Simulation summary

With r2SCAN+rVV10, we obtain for ZrO$_{2}$ (polar orthorhombic Pca2₁) doped with Sb on 18.8% of the cation sublattice and charge-balanced by vacancies on 4.69% of O sites (zero pressure, single Zr$_{26}$Sb$_{6}$O$_{61}$ SQS realization, uniform (no nucleation or domain walls) switching via Pbcm with through-plane O displacement past the cations) a mean travel of the anions relative to the cations of 0.774 Å and an effective charge of an anion over its travel of -2.16 e. With r2SCAN+rVV10, we obtain for Y,Mo-codoped polar orthorhombic ZrO$_{2}$ (Pca2₁) with 12.5% Y and 6.25% Mo on the cation sites (zero pressure, single Zr$_{26}$Y$_{4}$Mo$_{2}$O$_{64}$ SQS realization, uniform (no nucleation or domain walls) switching via Pbcm with through-plane O displacement past the cations) a mean travel of the anions relative to the cations of 0.754 Å and an effective charge of an anion over its travel of -2.03 e. With r2SCAN+rVV10, we obtain for the polar o-phase of HfO$_{2}$ (Pca2₁) ((101) film, +2% biaxial strain, homogeneous switching with exchange of the polar and spacer layers) a mean travel of the anions relative to the cations of 0.535 Å and an effective charge of an anion over its travel of -1.92 e. Calculations on polar orthorhombic (Pca21) HfO2 with Al on 6.25% of the cation sites and compensating vacancies on 1.56% of the O sites ((001) film at -1% biaxial strain, one quasi-random Hf30Al2O63 cell, uniform polarization reversal through the tetragonal structure) with r2SCAN+rVV10 (remark: the tetragonal structure is distorted) yield a mean travel of the anions relative to the cations of 0.504 Å and an effective charge of an anion over its travel of -1.99 e. With r2SCAN+rVV10, we obtain for Hf$_{0.5}$Zr$_{0.5}$O$_{2}$ (polar orthorhombic Pca2₁) doped with Ca on 3.12% of the cation sublattice and charge-balanced by vacancies on 1.56% of O sites ((001) thin film, in-plane biaxial strain 0%, one Zr$_{16}$Hf$_{15}$CaO$_{63}$ quasirandom supercell, homogeneous ferroelectric switching with the path passing through the tetragonal polymorph) a mean travel of the anions relative to the cations of 0.531 Å and an effective charge of an anion over its travel of -1.97 e. Calculations on Pca2₁ HfO$_{2}$ with 6.25% Si on the cation sites ((111)-oriented film at -1% epitaxial strain, biaxial, one Hf$_{30}$Si$_{2}$O$_{64}$ special quasirandom structure, uniform switching through the Pbcm phase, oxygen ions passing through the cation planes) with r2SCAN+rVV10 yield a mean travel of the anions relative to the cations of 0.818 Å and an effective charge of an anion over its travel of -2.04 e. With r2SCAN+rVV10, we obtain for polar orthorhombic (Pca21) Hf0.5Zr0.5O2 with Y on 6.25% of the cation sites and compensating vacancies on 1.56% of the O sites ((111) film at +3% biaxial strain, one quasi-random Hf15Zr15Y2O63 cell, uniform polarization reversal through the tetragonal structure) (remark: the tetragonal structure is distorted) a mean travel of the anions relative to the cations of 0.432 Å and an effective charge of an anion over its travel of -1.94 e. Calculations on Y,F-codoped polar orthorhombic HfO$_{2}$ (Pca2₁) with Y on 3.12% of cation sites and F on 1.56% of anion sites (zero pressure, single Hf$_{31}$YO$_{63}$F SQS realization, uniform (no nucleation or domain walls) switching via Pbcm with through-plane O displacement past the cations) with r2SCAN+rVV10 yield a mean travel of the anions relative to the cations of 0.695 Å and an effective charge of an anion over its travel of -2.01 e. Calculations on polar orthorhombic (Pca21) ZrO2 ((001) film at 0% biaxial strain, uniform polarization reversal with the polar and spacer layers swapping roles) with r2SCAN+rVV10 yield a mean travel of the anions relative to the cations of 0.576 Å and an effective charge of an anion over its travel of -1.97 e. With r2SCAN+rVV10, we obtain for AlN (wurtzite), Ca content 25% and Si content 25% of cation sites (zero pressure, single Al$_{24}$Ca$_{12}$Si$_{12}$N$_{48}$ SQS realization, uniform (no nucleation or domain walls) switching through the layered hexagonal structure) a mean travel of the anions relative to the cations of 1.138 Å and an effective charge of an anion over its travel of -3.04 e. With r2SCAN+rVV10, we obtain for Ga,Ta-codoped polar orthorhombic ZrO$_{2}$ (Pca2₁) with 6.25% Ga and 6.25% Ta on the cation sites (stress-free cell, one SQS of composition Zr$_{28}$Ga$_{2}$Ta$_{2}$O$_{64}$, uniform +P to -P reversal, polar ↔ spacer layers) a mean travel of the anions relative to the cations of 0.514 Å and an effective charge of an anion over its travel of -1.97 e. Calculations on ferroelectric Pca21-phase Hf$_{0.5}$Zr$_{0.5}$O$_{2}$ with uncompensated V_O (1.56% of O sites) (zero pressure, single Hf$_{16}$Zr$_{16}$O$_{63}$ SQS realization, uniform (no nucleation or domain walls) switching via Pbcm with through-plane O displacement past the cations) with r2SCAN+rVV10 yield a mean travel of the anions relative to the cations of 0.691 Å and an effective charge of an anion over its travel of -2.03 e.